Calculations on the reaction CHCHCHC* → CCHCHC* + H* on W(110) with r2SCAN+rVV10//rev-vdW-DF2 (remark: not checked against measurements) yield a reaction energy with each species adsorbed separately of -0.47 eV. With rev-vdW-DF2, we obtain for the reaction PhEt* → cyclo[C(CHCH3)CHCHCHCHCH]* + H* on Ru(10-11) (PhEt: ethylbenzene) (remark: not checked against measurements) a reaction energy with each species adsorbed separately of -0.63 eV. With r2SCAN+rVV10//rev-vdW-DF2, we obtain for the surface reaction HCOOH_ads → CHOH_ads + O_ads on Mo(110) with 8.9 × 10¹⁴ cm⁻² of preadsorbed Cl (surface cell area 1.12 nm²) (remark: not checked against measurements; the layer rearranges into a higher form than its reference, and a lower one may exist) a reaction energy with each species adsorbed separately of -0.88 eV. With HSE06-D3(BJ)//r2SCAN+rVV10, we obtain for the reaction O-H* + AlMe3 → O-AlMe2* + CH4 (AlMe3 = trimethylaluminium) on non-crystalline HfO2 with 6.7 surface OH groups per square nanometer (1.19 nm² supercell) (remark: not checked against measurements; one patch of a glass that a learned potential made) a reaction energy to the adsorbed products, relative to the separated reactants of -3.51 eV, a reaction energy including product desorption, relative to the separated reactants of -3.24 eV and a by-product desorption energy of 0.27 eV. Calculations on the reaction O-H* + MoCl5 → O-MoCl4* + HCl at a full inhibitor layer of butanoic acid (bound by nPrCOOH + OH* → C4H7O2* + H2O; 4.5 per nm²), less one molecule per cell, on non-crystalline Al2O3 with 7.2 surface OH groups per square nanometer (1.11 nm² supercell) with rev-vdW-DF2//r2SCAN+rVV10 (remark: not checked against measurements; a surface atom is drawn up, over an unknown barrier; one patch of a glass that a learned potential made; the reference layer relaxed to a lower form; the separated products may be too high; the slab has a lower form) yield a reaction energy including product desorption, relative to the separated reactants of 0.07 eV. Calculations on *CH2CH + *O → *CH2C + *OH on Ir(211) with rev-vdW-DF2 (remark: not checked against measurements) yield a reaction energy with each species adsorbed separately of 0.12 eV. With HSE06-D3(BJ)//r2SCAN+rVV10, we obtain for the reaction Ge-H* + SiH3Cl → Ge-Cl* + SiH4 on germanium (100) surface, 2×1 dimer reconstruction, with one hydrogen atom on each dimer atom (1.28 nm² supercell) (remark: not checked against measurements) a reaction energy to the adsorbed products, relative to the separated reactants of -0.20 eV, a reaction energy including product desorption, relative to the separated reactants of 0.04 eV and a by-product desorption energy of 0.23 eV. Calculations on the reaction butanal → C4H7O* + H* (as an enolate) on amorphous WO3 with 4.1 OH per nm² (a model of tungsten's native oxide) (1.46 nm² cell) with ωB97M-V//r2SCAN+rVV10 (remark: not checked against measurements; one patch of a glass that a learned potential made) yield a reaction energy to the adsorbed products, relative to the separated reactants of -0.04 eV. With RPBE//rev-vdW-DF2, we obtain for the reaction SiBr2N(CH3)2* → N(CH3)2* + SiBr2* on Si-terminated TiSi(210) (axes b < c < a) (remark: not checked against measurements) a reaction energy with each species adsorbed separately of 0.42 eV. With rev-vdW-DF2//r2SCAN+rVV10, we obtain for the reaction [C2H5O]* + MoO2Cl2 → Cl* + [C2H5O]MoO2Cl at a full inhibitor layer of ethanol (bound by EtOH + OH* → C2H5O* + H2O; 4.1 per nm²) on non-crystalline TiO2 with 4.1 surface OH groups per square nanometer (1.46 nm² supercell) (remark: not checked against measurements; one patch of a glass that a learned potential made) a reaction energy including product desorption, relative to the separated reactants of 0.01 eV. Calculations on the reaction O-H* + Ru(EtCp)(NC4H4) → O-Ru(EtCp)* + pyrrole (Ru(EtCp)(NC4H4) = (ethylcyclopentadienyl)(pyrrolyl)ruthenium) on methylated a-SiO2 slab modeling SiOCH, bearing 2.8 Si-CH3 groups and 1.4 OH groups per nm² (1.45 nm² supercell) with ωB97M-V//r2SCAN+rVV10 (remark: not checked against measurements; one patch of a glass that a learned potential made; the slab may have a lower form) yield a reaction energy to the adsorbed products, relative to the separated reactants of -0.09 eV, a reaction energy including product desorption, relative to the separated reactants of 1.13 eV and a by-product desorption energy of 1.22 eV. Calculations on CHCHCHCHCC(ads) → CCHCHCHCC(ads) + H(ads) on the Cu(111) surface with optB88-vdW//rev-vdW-DF2 (remark: not checked against measurements) yield a reaction energy with each species adsorbed separately of 0.20 eV. With RPBE//rev-vdW-DF2, we obtain for SiCl2F(ads) → SiCl2(ads) + F(ads) on Si-terminated PtSi(011) (axes b < a < c) (remark: not checked against measurements) a reaction energy with each species adsorbed separately of -0.08 eV. Calculations on the reaction H* + H* → H2(g) (recombinative desorption) at neighbouring atoms of two dimers in one row (Ge-H and Ge-H) on otherwise clean Si0.75Ge0.25(001)-2×1, strained to the lattice of Si (−1.0%) (2.36 nm² cell) with rev-vdW-DF2//r2SCAN+rVV10 (remark: not checked against measurements; one random arrangement of the alloy) yield an overall reaction energy, products separated of 0.68 eV, a reaction energy to the adsorbed products, before desorption of 0.61 eV and a product desorption energy of 0.06 eV. With r2SCAN on r2SCAN+rVV10 geometries, we obtain for the reaction Si-F + HF → Si-F + HF of one molecule with one Si-F bond in fluorosilicate glass (SiOF) with 7% F (modelled as Si36F8O68) (at one 1.58 Å bond picked for a low transition state, with the attacked Si bonded to F at 1.58, O at 1.60, O at 1.61 and O at 1.61 Å, and the leaving F to Si at 1.58 Å, the 2nd of 2 such) (remark: the same calculation in r2SCAN+rVV10 missed its lab check on reaction energies; the glass is a bond-switching model; an exchange, so it measures only a rearrangement of the glass) an energy change on reaction (starting from the free gas and the empty glass, by-product lost to the gas phase, negative if energetically favoured) of 0.00 eV. With r2SCAN+rVV10//rev-vdW-DF2, we obtain for the reaction Rh(CH2CHCH)(CO)2* → Rh(CO)2* + CH2CHCH* on Rh(111) (remark: this method puts whole depositions too far uphill; the slab's lower magnetic state isn't used) a reaction energy with each species adsorbed separately of 0.01 eV. Calculations on the elementary step TiF3* → TiF2* + F* over the silicon-terminated (021) facet of C49-phase TiSi2 (axis convention a < c < b) with rev-vdW-DF2 (remark: this method puts whole depositions too far uphill; the surface itself rearranges) yield a reaction energy with each species adsorbed separately of 0.23 eV. With rev-vdW-DF2//r2SCAN+rVV10, we obtain for the reaction PCl3 → PCl2* + Cl* on clean Si(100)-p(2×2) with buckled dimers (1.18 nm² supercell) (remark: not checked against measurements) a reaction energy to the adsorbed products, relative to the separated reactants of -2.98 eV. With RPBE//rev-vdW-DF2, we obtain for the reaction HI* → H* + I* on Al/Co-terminated CoAl(110) (remark: not checked against measurements) a reaction energy with each species adsorbed separately of -2.12 eV. With rev-vdW-DF2//r2SCAN+rVV10, we obtain for the reaction Mo(PhEt)2 → Mo(PhEt)* + PhEt* (Mo(PhEt)2 = bis(ethylbenzene)molybdenum) at a full inhibitor layer of acetic acid (bound by AcOH → C2H3O2* + ½ H2; 5.6 per nm²), less one molecule per cell, on bare TiN(100) surface (1.78 nm² supercell) (remark: not checked against measurements) a reaction energy to the adsorbed products, relative to the separated reactants of -0.80 eV. With optB88-vdW//rev-vdW-DF2, we obtain for the surface reaction SiH2N(CH3)2_ads → N(CH3)2_ads + SiH2_ads on Mo3Si(110), Si termination (remark: not checked against measurements) a reaction energy with each species adsorbed separately of 0.29 eV. With optB88-vdW//rev-vdW-DF2, we obtain for CH3C(CH2)N(ads) → CH3C(CH)N(ads) + H(ads) on the Ni(111) surface (remark: not checked against measurements) a reaction energy with each species adsorbed separately of 0.07 eV. With RPBE//rev-vdW-DF2, we obtain for dissociation of adsorbed MoOCl into MoO* and Cl* on Si-terminated t-MoSi2(112) (tetragonal) (remark: this method puts whole depositions too far uphill) a reaction energy with each species adsorbed separately of 0.02 eV. With optB88-vdW//rev-vdW-DF2, we obtain for the reaction MoBr* + H* → Mo* + HBr* on Mo/N-terminated β-Mo2N(001) (remark: this method puts whole depositions too far uphill) a reaction energy with each species adsorbed separately of 2.36 eV.